First-principles data

With DFT-r2SCAN, we obtain for tetragonal Sc3Ni2Os4 [I41/amd] a computed bandgap energy of 0.00 eV.